DFT results

r2SCAN+rVV10 run on a-InGaZnO₄ surface at a coverage of 6.9 OH/nm², band of the O-H stretch of weakly hydrogen-bonded OH bonded to Ga and In (one mode per cell) at the reacting site after the step O-H* + Si2Cl6 → O-Si(SiCl3)Cl2* + HCl (SiCl3 = trichlorosilyl), 1.2 nm² cell (remark: one small patch, and a learned potential made the glass; the product may have lower forms) finished: ⟨d⟩ of the stretching bonds = 0.967 Å, longitudinal interatomic force constant (Cartesian IFC) of the bond = 47.2 eV/Å², hydrogen-bonded H···Cl separation = 2.52 Å
r2SCAN+rVV10 run on hydroxylated monoclinic HfO2(-111), with 2.3 terminal OH and 2.3 bridging OH per nm², band of the O-H stretch of hydrogen-bonded OH bonded to two Hf (3 modes per cell) at the reacting site before the step O-H* + TaCl5 → O-TaCl4* + HCl, 1.3 nm² cell finished: ⟨d⟩ of the stretching bonds = 0.997 Å, longitudinal interatomic force constant (Cartesian IFC) of the bond = 34.0 eV/Å², hydrogen-bonded H···O separation = 1.73 Å
PBEsol run on hydroxylated α-cristobalite SiO₂(101) (single silanols, 4.9 OH/nm²), band of the O-H stretch of weakly hydrogen-bonded OH bonded to Si (the lower in wavenumber of 2 such; one mode per cell) at the reacting site before the step O-H* + SiH3(NiPr2) → O-SiH3* + HNiPr2, 1.6 nm² cell finished: ⟨d⟩ of the stretching bonds = 0.984 Å
r2SCAN+rVV10 run on (0001) face of beta-Si₃N₄ carrying 6.0 NH₂ sites and 6.0 NH sites per nm², band of the free N-H stretch of hydrogen-bonded NH2 bonded to Hf and Si (the lower in wavenumber of 2 such; one mode per cell) at the reacting site before the step N-H* + N-Hf(NH2)3* → (N)2Hf(NH2)2* + NH3 (earlier: HfCl4 binds at N-H and loses Cl as HCl, then NH3 replaces the grafted group's Cl with NH2, releasing HCl (three times)), 1.5 nm² cell finished: ⟨d⟩ of the stretching bonds = 1.018 Å, longitudinal interatomic force constant (Cartesian IFC) of the bond = 39.4 eV/Å²